First-principles data

YIn$_{5}$Bi$_{2}$O$_{14}$ in C2/m
functional: SevenNet-0 (machine-learned potential)
remark: doubtful: the cell and its end members may not have kept one structure
excess enthalpy over a mechanical mixture of Cmcm Y$_{3}$BiO$_{7}$ and Cmcm In$_{3}$BiO$_{7}$: -14.03 meV/atom